DFT (r2SCAN) gives Sr₃BiN [Pm3̄m, cubic] a rigidity modulus of 40.2 GPa and a Young's modulus E of 94 GPa.
DFT (r2SCAN) gives Mg₃Ru [Pm3̄m, cubic] a rigidity modulus of 44 GPa and a Young's modulus E of 110 GPa.
r2SCAN+rVV10 predicts that Tl₂SnCl₆ [Fm3̄m, cubic] has a rigidity modulus of 11.5 GPa and a Young's modulus E of 30 GPa.
DFT (r2SCAN) gives HgCd(SCN)₄ [I4̄, tetragonal] a rigidity modulus of 5 GPa and a Young's modulus E of 12 GPa.
DFT (r2SCAN) gives GdAgGe [P63mc] a rigidity modulus of 48 GPa and a Young's modulus E of 121 GPa.
DFT (r2SCAN) predicts that NpP2 [I4mm] has a rigidity modulus of 54 GPa and a Young's modulus E of 131 GPa.
DFT (r2SCAN) gives AlW₃N₆ [C2/m, monoclinic] a rigidity modulus of 226 GPa and a Young's modulus E of 550 GPa.
DFT (r2SCAN) predicts that NaCaVO₄ [Cmcm, orthorhombic] has a rigidity modulus of 38 GPa and a Young's modulus E of 97 GPa.
r2SCAN+rVV10 gives Ti(PO₄)F [C2/c, monoclinic] a rigidity modulus of 59 GPa and a Young's modulus E of 141 GPa.
DFT (r2SCAN) gives SrV₂O₆ [C2/m, monoclinic] (non-spin-polarized) a rigidity modulus of 31 GPa and a Young's modulus E of 71 GPa.
DFT (r2SCAN) predicts that Lu₃PtAu₂In₃ [P6̄2m, hexagonal] has a rigidity modulus of 50 GPa and a Young's modulus E of 130 GPa.
DFT-PBE predicts that PrFe₄Si₂ [Cmmm, orthorhombic] has a rigidity modulus of 77.2 GPa and a Young's modulus E of 185 GPa.
DFT (r2SCAN) predicts that YReIr [Imma] (no spin) has a rigidity modulus of 67 GPa and a Young's modulus E of 183 GPa.
DFT (r2SCAN) predicts that LuAgIn [P6̄2m, hexagonal] (non-spin-polarized) has a rigidity modulus of 42 GPa and a Young's modulus E of 108 GPa.
r2SCAN+rVV10 gives Ag₂Se [Pnma, orthorhombic] a rigidity modulus of 16 GPa and a Young's modulus E of 46 GPa.
DFT (r2SCAN) predicts that Nb₂Ni₂In [P4₂/mnm, tetragonal] (non-spin-polarized) has a rigidity modulus of 85 GPa and a Young's modulus E of 222 GPa.
DFT (r2SCAN) predicts that EuPdAl4 [Cmcm] has a rigidity modulus of 55 GPa and a Young's modulus E of 135 GPa.
r2SCAN+rVV10 predicts that Cs2Rb3AgAu4 [R-3m] has a rigidity modulus of 9 GPa and a Young's modulus E of 22 GPa.
DFT (r2SCAN) predicts that LiBaF3 [Pm-3m] has a rigidity modulus of 49.2 GPa and a Young's modulus E of 123 GPa. Experimentally, it has a shear modulus of 45.78 GPa (cubic, 293 K, Hill average of single-crystal elastic constants, ultrasonic pulse).
DFT (r2SCAN) gives V4NiZnB4 [Pmm2] a rigidity modulus of 176 GPa and a Young's modulus E of 424 GPa.
DFT (r2SCAN) predicts that YNi₂Ge₂ [I4/mmm, tetragonal] has a rigidity modulus of 55.4 GPa and a Young's modulus E of 145 GPa.
r2SCAN+rVV10 predicts that FeGa₂S₄ [I4̄2m, tetragonal] has a rigidity modulus of 30 GPa and a Young's modulus E of 76 GPa.
DFT (r2SCAN) predicts that ferruccite (NaBF₄) has a rigidity modulus of 13 GPa and a Young's modulus E of 32 GPa.
DFT (r2SCAN) predicts that NiSn [P63/mmc] has a rigidity modulus of 54 GPa and a Young's modulus E of 143 GPa.
r2SCAN+rVV10 gives RbCoMn₃O₈ [R3̄m, rhombohedral] a rigidity modulus of 34 GPa and a Young's modulus E of 87 GPa.
r2SCAN+U gives NiMnAl₂O₆ [R3, rhombohedral] a rigidity modulus of 134.8 GPa and a Young's modulus E of 339 GPa.
DFT (r2SCAN) predicts that YAuGe [Imm2] has a rigidity modulus of 54 GPa and a Young's modulus E of 137 GPa.
DFT (r2SCAN) gives ScOsSi [P6̄2m, hexagonal] a rigidity modulus of 127 GPa and a Young's modulus E of 312 GPa.
DFT (r2SCAN) predicts that CoSi₂ [Cmce, orthorhombic] has a rigidity modulus of 120 GPa and a Young's modulus E of 299 GPa. Experimentally, CoSi2 (Fm-3m) has a Young's modulus of 160 GPa.
DFT (r2SCAN) gives KBaZn₂As₂ [P6₃/mmc, hexagonal] a rigidity modulus of 28 GPa and a Young's modulus E of 67 GPa.
DFT (r2SCAN) predicts that LiB₄CN₃ [Cmcm, orthorhombic] has a rigidity modulus of 83 GPa and a Young's modulus E of 202 GPa.
DFT (r2SCAN) predicts that MnAlC₂ [P6₃/mmc, hexagonal] has a rigidity modulus of 163 GPa and a Young's modulus E of 391 GPa.